Computed values

DFT (r2SCAN) gives YAg8In3 [P3m1, No. 156] a ρλ along the worst axis of 28.5 ×10⁻¹⁶ Ω m². DFT (r2SCAN) predicts that SrNbSi2O7 [C2, No. 5] has a Bader volume averaged over Sr sites of 16.3 Å^3, a Bader volume averaged over Nb sites of 10.9 Å^3, a Bader volume averaged over Si sites of 2.8 Å^3 and a Bader volume averaged over O sites of 15.1 Å^3. DFT (r2SCAN) gives Hf2VCr3 [R-3m] a NN Cr–Cr separation of 2.54 Å, a distance between the nearest vanadium and chromium atoms of 2.55 Å and a distance between the nearest hafnium and chromium atoms of 2.98 Å. r²SCAN+rVV10 predicts that CaSn2Bi [P4/mmm] has an avg. Bader charge (Ca) of 1.35 e, an avg. Bader charge (Sn) of -0.35 e and an avg. Bader charge (Bi) of -0.64 e. r²SCAN+rVV10 predicts that Y2ScTe4 [C2/m, No. 12] has an Y 4d projected DOS at the Fermi level (states/eV per Y atom) of 0.33, a Sc 3d projected DOS at the Fermi level (states/eV per Sc atom) of 0.75, a Te 5s projected DOS at the Fermi level (states/eV per Te atom) of 0.002 and a Te 5p projected DOS at the Fermi level (states/eV per Te atom) of 0.038. DFT (r2SCAN) predicts that Sr2(CN2)Cl2 [C2/m, No. 12] has a principal component of the electric field gradient at the strontium site of 2.46 ×10²¹ V/m², a strontium electric field gradient (EFG) asymmetry parameter of 0.55, an absolute value of the nuclear quadrupole coupling constant of strontium of 18.1 MHz, a highest NQR transition frequency for Sr of 2.95 MHz, a principal component of the electric field gradient at the carbon site of -4.22 ×10²¹ V/m² and a carbon electric field gradient (EFG) asymmetry parameter of 0.03. DFT (r2SCAN) predicts that SrYOsO6 [P-31c, No. 163] has a volume of 15 Å3/atom. hybrid DFT (HSE06) gives Y2MoTe3O12 [Pnma, No. 62] a theoretical VBM–CBM gap of 4.1 eV. DFT (r2SCAN) gives Hf4IrAu [P4/mmm, No. 123] a plasma energy of 3.69 eV, a Fermi-surface rms average of v_F of 4.43 ×10⁵ m/s, a ρ_0 × λ of 17.3 ×10⁻¹⁶ Ω m², a smallest intraband plasma frequency of 2.52 eV, a Drude plasma energy (maximum over directions) of 4.16 eV and a resistivity scaling figure of merit ρλ for the best axis of 13.6 ×10⁻¹⁶ Ω m². DFT (r2SCAN) predicts that Cs2NaRuOF5 [I4mm, No. 107] has a volume of 17 Å3/atom. r²SCAN+rVV10 predicts that YTe2Se [Cmcm] has a lightness (L*) of 80, a CIE 1976 a* coordinate of 7, a b* coordinate in CIELAB colour space of 21 and a C* (CIELAB color) of 22. DFT (r2SCAN) predicts that Na2PbMgF6 [R3, No. 146] has a volume of 14 Å3/atom.